Simulation summary

r²SCAN+rVV10 predicts that Au2Cs2Cu (Cmce, No. 64) has a density of 8.14 g/cm³, a decomposition energy (negative if stable) of 156 meV atom⁻¹, an energy of cohesion of 2.76 eV/atom and a N(E_F) of 0.36 per eV per atom.
r²SCAN+rVV10 gives HfSn2 (Fddd, No. 70) a density of 10.44 g/cm³, a decomposition energy (negative if stable) of 5 meV atom⁻¹, an energy of cohesion of 4.86 eV/atom and a N(E_F) of 0.34 per eV per atom.
rev-vdW-DF2 predicts that In2Se3 (R3m, No. 160) has a density of 5.62 g/cm³ and a decomposition energy (negative if stable) of -24 meV atom⁻¹. Experimentally, In2Se3 (phase not stated) has a density of 5.67 g/cm³ (300 K).
r2SCAN gives BaPtO3 (C2/m) a density of 8.20 g/cm³, a decomposition energy (negative if stable) of 24 meV atom⁻¹ and an energy of cohesion of 4.96 eV/atom.
r²SCAN+rVV10 predicts that O4SiZn2-II has a density of 4.70 g/cm³, a decomposition energy (negative if stable) of -19 meV atom⁻¹ and an energy of cohesion of 5.05 eV/atom. When O4SiZn2 (willemite, R-3) is measured, the density is 4 g/cm³ (specific gravity of mineral).
r2SCAN gives Au2Ca2ClO4Y (P-3m1, No. 164) a density of 6.16 g/cm³ and an energy of cohesion of 5.16 eV/atom.
r2SCAN gives Co5As2 (P63cm) a density of 9.11 g/cm³, a decomposition energy (negative if stable) of 134 meV atom⁻¹, an energy of cohesion of 4.18 eV/atom and a N(E_F) of 0.65 per eV per atom.
r²SCAN+rVV10 gives GaOPSr (R3m, No. 160) a density of 4.31 g/cm³, a decomposition energy (negative if stable) of 20 meV atom⁻¹ and an energy of cohesion of 4.66 eV/atom.
r2SCAN gives K2ZnZrSe3S (Cm) a density of 4.05 g/cm³, a decomposition energy (negative if stable) of 28 meV atom⁻¹ and an energy of cohesion of 3.84 eV/atom.
r²SCAN+rVV10 gives Bi4As3Te (Pm) a density of 8.43 g/cm³, a decomposition energy (negative if stable) of 66 meV atom⁻¹, an energy of cohesion of 2.74 eV/atom and a N(E_F) of 0.38 per eV per atom.
r2SCAN gives LuO3Rh perovskite a density of 9.79 g/cm³, a decomposition energy (negative if stable) of -32 meV atom⁻¹ and an energy of cohesion of 6.07 eV/atom.
r²SCAN+U+rVV10 gives O1-NiO2 (P-3m1, No. 164) a density of 5.21 g/cm³.
HSE06 predicts that Th3GeSi4 (Fdd2) has a density of 8.24 g/cm³.
r²SCAN+rVV10 predicts that Cu3Te4Ti (P-42m, No. 111) has a density of 6.18 g/cm³, an energy of cohesion of 3.73 eV/atom and a N(E_F) of 0.766 per eV per atom.
r2SCAN gives Hf7O32PoSr16 (P2/m, No. 10) a density of 6.47 g/cm³, a decomposition energy (negative if stable) of 25 meV atom⁻¹ and an energy of cohesion of 6.25 eV/atom.
r2SCAN predicts that Fe5ZnB2 (I4/mcm) has a density of 7.49 g/cm³, a decomposition energy (negative if stable) of 104 meV atom⁻¹, an energy of cohesion of 4.73 eV/atom and a N(E_F) of 0.42 per eV per atom.
r2SCAN predicts that κ-Hf9SW4 has a density of 14.13 g/cm³, a decomposition energy (negative if stable) of 14 meV atom⁻¹, an energy of cohesion of 6.88 eV/atom and a N(E_F) of 0.74 per eV per atom.
r2SCAN predicts that V5MoNi2 (P-4m2) has a density of 7.59 g/cm³, an energy of cohesion of 4.92 eV/atom and a N(E_F) of 1.245 per eV per atom.
r2SCAN gives orthorhombic LaYO3 (Pnma) a density of 6.00 g/cm³, a decomposition energy (negative if stable) of 16 meV atom⁻¹ and an energy of cohesion of 7.08 eV/atom.
r²SCAN+D4 gives LiOH·H2O (Pm) a density of 1.56 g/cm³ and a decomposition energy (negative if stable) of 20 meV atom⁻¹. Experimentally, LiOH(H2O) (C2/m) has a density of 1.51 g/cm³ (293 K).
r2SCAN gives Ti4Fe3Co (R-3m) a density of 6.65 g/cm³, a decomposition energy (negative if stable) of 7 meV atom⁻¹, an energy of cohesion of 4.95 eV/atom and a N(E_F) of 0.35 per eV per atom.
r²SCAN+rVV10 gives Al9Ba2Ir9 (Amm2, No. 38) a density of 11.31 g/cm³, a decomposition energy (negative if stable) of 94 meV atom⁻¹, an energy of cohesion of 6.15 eV/atom and a N(E_F) of 0.28 per eV per atom.
r2SCAN gives C8GeSi7 (R3m, No. 160) a density of 3.56 g/cm³ and an energy of cohesion of 6.23 eV/atom.
r²SCAN+rVV10 gives ClLa2MgO5Y (P21/c, No. 14) a density of 5.42 g/cm³, a decomposition energy (negative if stable) of 83 meV atom⁻¹ and an energy of cohesion of 6.53 eV/atom.
r²SCAN+rVV10 gives BiNaSe2 (Fd-3m, No. 227) a density of 6.16 g/cm³, a decomposition energy (negative if stable) of -76 meV atom⁻¹ and an energy of cohesion of 3.12 eV/atom. Measurements on BiNaSe2 (NaCl type, disordered cations, Fm-3m) find a density of 6.4 g/cm³ (powder, pycnometer).
r2SCAN predicts that Cs3P7 (Cm, No. 8) has a density of 2.87 g/cm³, a decomposition energy (negative if stable) of 41 meV atom⁻¹ and an energy of cohesion of 3.09 eV/atom.
r²SCAN+D4 gives CdF32Ge15 (P1, No. 1) a density of 3.95 g/cm³ and a decomposition energy (negative if stable) of 27 meV atom⁻¹.
r2SCAN gives GaRu2Sc4Zn (P4/mmm, No. 123) a density of 6.21 g/cm³, a decomposition energy (negative if stable) of 56 meV atom⁻¹, an energy of cohesion of 4.70 eV/atom and a N(E_F) of 0.54 per eV per atom.
r2SCAN predicts that Ge2Tc4Y (P42/mnm, No. 136) has a density of 9.10 g/cm³, a decomposition energy (negative if stable) of 15 meV atom⁻¹, an energy of cohesion of 5.70 eV/atom and a N(E_F) of 0.62 per eV per atom.
r2SCAN gives Ba2HfN2O7Ti4 (I4/mmm, No. 139) a density of 6.48 g/cm³, a decomposition energy (negative if stable) of 37 meV atom⁻¹, an energy of cohesion of 6.68 eV/atom and a N(E_F) of 0.26 per eV per atom.
r2SCAN gives Ge3Ir2PtRb2 (P-42m, No. 111) a density of 7.39 g/cm³, a decomposition energy (negative if stable) of -1 meV atom⁻¹, an energy of cohesion of 4.55 eV/atom and a N(E_F) of 0.27 per eV per atom.
r2SCAN gives RhW (Pmma, No. 51) a density of 16.30 g/cm³, a decomposition energy (negative if stable) of 56 meV atom⁻¹, an energy of cohesion of 6.84 eV/atom and a N(E_F) of 0.69 per eV per atom.